Calculations on YInSe3 in R3m with r²SCAN+D3(BJ) yield an enthalpy of formation of -1.4 eV per atom.

Calculations on RbAgSnCl6 in P312 with DFT (r2SCAN) yield an enthalpy of formation of -1.3 eV per atom.

With hybrid DFT (HSE06), we obtain for Sc2Co5IrB4 in Cmmm an enthalpy of formation of -0.4 eV per atom.

With r²SCAN+D4, we obtain for CdZn4SeTe4 in R3m an enthalpy of formation of -0.6 eV per atom.

Calculations on CaYAu2Ge2 in P-3m1 with SG4 yield an enthalpy of formation of -0.8 eV per atom.

Calculations on WNi3Ga2 in P4/mmm with MS0 yield an enthalpy of formation of -0.2 eV per atom.

With DFT (PBEsol), we obtain for MgBeGe2As4 in I-4 an enthalpy of formation of -0.2 eV per atom.

With MACE-MPA-0+D3(BJ) (machine-learned potential), we obtain for Ga2PSb in R3m an enthalpy of formation of -0.2 eV per atom.

Calculations on NiNb in P21/m with BEEF-vdW yield an enthalpy of formation of -0.2 eV per atom. Experimentally, NiNb (phase not stated) has a formation enthalpy of -45.2 kJ/mol.

With optB88-vdW, we obtain for Hg5S2Te3 in Imm2 (remark: doubtful: it includes the strain energy of another functional's geometry) an enthalpy of formation of -0.1 eV per atom.

With DFT (r2SCAN), we obtain for Y4ZnGa3 in P4/mmm an enthalpy of formation of -0.6 eV per atom.

With DFT (LDA), we obtain for MoNAs in Cmc21 an enthalpy of formation of -0.4 eV per atom.